Q: What does r2SCAN meta-GGA give for an O atom (bonded to 2 In and 1 Ga; 2.85 Å from the defect) at interstitial H (charge -1; as H on metal; nearest metals Zn at 1.6 Å, Zn at 1.7 Å, In at 2.3 Å, Ga at 3.3 Å and Zn at 3.5 Å) in a-InGaZnO₄ at a low density of 5.53 g/cm³ (remark: not checked against measurements; a learned potential made the glass; usually not the lowest form at this charge; without the cell's charged background, about 0.2 eV higher per unit of positive charge; with the core hole its sign may differ)?
A: The initial-state O 1s core-level binding energy shift relative to the O average in the defect-free film is 0.41 eV and the initial-state ΔBE(O 1s) vs. the same atom without the defect is -0.12 eV.